Computed values

Sr₂TiN₂Br₂ [I4/mmm], uniaxially strained by -1.6% along [001] by GGA-PBE -> strain-induced change in total energy 0.145 meV/atom, axial stress under uniaxial loading (tensile positive) -0.149 GPa
Ti₅SnN₆ [C2/m], biaxial ε_∥ = +4.5%, (001) plane by PET-MAD-S 1.6 (machine-learned potential) -> strain-induced change in total energy 59.85 meV/atom, mean in-plane stress σ_∥ (positive = tensile) 20.07 GPa
InGaO₃ [R32], biaxial ε_∥ = +1.5%, (10-10) plane by GGA-PBEsol -> strain-induced change in total energy 4.060 meV/atom, mean in-plane stress σ_∥ (positive = tensile) 4.091 GPa
NbRu₂IrO₈ [Cmm2], uniaxially strained by +2% along [001] by SevenNet-l3i5 (machine-learned potential) -> strain-induced change in total energy 2.537 meV/atom, axial stress under uniaxial loading (tensile positive) 3.936 GPa
RuFe₂Pt [P4/mmm], uniaxially strained by +0.8% along [110] by PET-OMat-S (machine-learned potential) -> strain-induced change in total energy 0.515 meV/atom, axial stress under uniaxial loading (tensile positive) 1.586 GPa
Ba₂HfZrO₆ [Fm-3m], biaxial ε_∥ = -3%, (001) plane by SevenNet-l3i5 (machine-learned potential) -> strain-induced change in total energy 31.38 meV/atom, mean in-plane stress σ_∥ (positive = tensile) -11.81 GPa
Na₂LiF₃ [P-3m1], biaxial ε_∥ = -1%, (0001) plane by PET-OMAD-S (machine-learned potential) -> strain-induced change in total energy 0.763 meV/atom, mean in-plane stress σ_∥ (positive = tensile) -1.145 GPa
Ca₂In₃As₃ [P4mm], [110] axis strained by +1%, remaining dimensions unchanged by SevenNet-l3i5 (machine-learned potential) -> strain-induced change in total energy 0.233 meV/atom, axial stress under uniaxial loading (tensile positive) 0.279 GPa
CdMgS₂ [R3m], biaxial ε_∥ = +1.5%, (0001) plane by SevenNet-0 (machine-learned potential) -> strain-induced change in total energy 3.245 meV/atom, mean in-plane stress σ_∥ (positive = tensile) 1.389 GPa
SnGeO₄ [Cmmm], uniaxially strained by +1.5% along [100] by AM05 -> strain-induced change in total energy 2.349 meV/atom, axial stress under uniaxial loading (tensile positive) 4.489 GPa
Hf₄ZrC₂N₃ [Imm2], +3% (001) biaxial strain, out-of-plane dimension fixed by PET-OMat-S (machine-learned potential) -> strain-induced change in total energy 37.41 meV/atom, mean in-plane stress σ_∥ (positive = tensile) 15.64 GPa
ScAlO3 [R3c], -3.6% uniaxial strain along [0001] by rigid-ion Morse (force field) -> strain-induced change in total energy 10.56 meV/atom, axial stress under uniaxial loading (tensile positive) -9.335 GPa
Zn₂SeTe [R3m], [0001] axis strained by +3%, remaining dimensions unchanged by DFT-LDA -> strain-induced change in total energy 7.518 meV/atom, axial stress under uniaxial loading (tensile positive) 3.218 GPa
Cd₂SeTe [R3m], biaxial ε_∥ = +2%, (0001) plane by GGA-PBEsol -> strain-induced change in total energy 5.432 meV/atom, mean in-plane stress σ_∥ (positive = tensile) 1.496 GPa
Ga4As3P [Cm], -3% biaxial strain in the (001) plane, other dimensions held by PET-MAD-S 1.6 (machine-learned potential) -> strain-induced change in total energy 21.63 meV/atom, mean in-plane stress σ_∥ (positive = tensile) -5.583 GPa
Ni₂PtPd [C2/m], -3% (001) biaxial strain, out-of-plane dimension fixed by SevenNet-0 (machine-learned potential) -> strain-induced change in total energy 39.53 meV/atom, mean in-plane stress σ_∥ (positive = tensile) -17.09 GPa
ZrGe₂SiO₈ [Cmmm], +1.6% (001) biaxial strain, out-of-plane dimension fixed by revPBE -> strain-induced change in total energy 5.543 meV/atom, mean in-plane stress σ_∥ (positive = tensile) 5.079 GPa
Cd4SSe2Te [Cm], -2% uniaxial strain along [010] by Stillinger-Weber (force field) -> strain-induced change in total energy 2.550 meV/atom, axial stress under uniaxial loading (tensile positive) -1.458 GPa
In₅GaTe₄Se₂, free-standing 2D crystal, both in-plane lattice constants changed by +1% by GGA-PBEsol -> strain-induced change in total energy 1.026 meV/atom, average in-plane stress (tensile positive) 0.618 N/m
In₂O₃ [C2/m], biaxial ε_∥ = -1%, (100) plane by GGA-PBEsol -> strain-induced change in total energy 2.253 meV/atom, mean in-plane stress σ_∥ (positive = tensile) -2.547 GPa
Mg₅ZnO₆ [C2/m], biaxial ε_∥ = -2%, (001) plane by SevenNet-0 (machine-learned potential) -> strain-induced change in total energy 7.654 meV/atom, mean in-plane stress σ_∥ (positive = tensile) -6.530 GPa
tetragonal perovskite SrSnO₃, biaxial ε_∥ = +1.5%, (100) plane by SevenNet-l3i5 (machine-learned potential) -> strain-induced change in total energy 4.996 meV/atom, mean in-plane stress σ_∥ (positive = tensile) 3.786 GPa
zinc-blende SiGe [F-43m], +1.6% biaxial strain in the (001) plane by DFT-LDA -> strain-induced change in total energy 4.991 meV/atom, mean in-plane stress σ_∥ (positive = tensile) 2.404 GPa
delta-Al3Ni2 [P-3m1], +1.6% uniaxial strain along [0001] by SevenNet-l3i5 (machine-learned potential) -> strain-induced change in total energy 2.250 meV/atom, axial stress under uniaxial loading (tensile positive) 3.227 GPa
BaSrFeBiO₆ [F-43m], biaxial ε_∥ = +2.4%, (001) plane by MACE-MPA-0 (machine-learned potential) (remark: not the ground state) -> strain-induced change in total energy 10.60 meV/atom, mean in-plane stress σ_∥ (positive = tensile) 4.760 GPa
CeYCo₄Si₄ [C2/m], biaxial ε_∥ = -2%, (001) plane by GGA-PBE -> strain-induced change in total energy 11.12 meV/atom, mean in-plane stress σ_∥ (positive = tensile) -6.103 GPa
AlB₂N₃ [P6₃mc], +1% (0001) biaxial strain, out-of-plane dimension fixed by DFT-LDA -> strain-induced change in total energy 3.115 meV/atom, mean in-plane stress σ_∥ (positive = tensile) 7.112 GPa
Ti₂TaW₃ [P3m1], biaxial ε_∥ = -0.8%, (0001) plane by PET-OMat-S (machine-learned potential) -> strain-induced change in total energy 1.455 meV/atom, mean in-plane stress σ_∥ (positive = tensile) -1.820 GPa
SnOS [P2₁3], uniaxially strained by +1% along [110] by GGA-PBE -> strain-induced change in total energy 0.200 meV/atom, axial stress under uniaxial loading (tensile positive) 0.350 GPa
BaCaCr2O6 [P4/mmm], -3% biaxial strain in the (001) plane by MACE-MPA-0 (machine-learned potential) (remark: not the ground state) -> strain-induced change in total energy 16.27 meV/atom, mean in-plane stress σ_∥ (positive = tensile) -7.471 GPa
Li₇Mg [P-6m2], +2.4% (0001) biaxial strain, out-of-plane dimension fixed by MEAM (force field) -> strain-induced change in total energy 2.579 meV/atom, mean in-plane stress σ_∥ (positive = tensile) 0.784 GPa
B2 ScAl, biaxial ε_∥ = +3%, (111) plane by PET-OMAD-S (machine-learned potential) -> strain-induced change in total energy 19.77 meV/atom, mean in-plane stress σ_∥ (positive = tensile) 5.295 GPa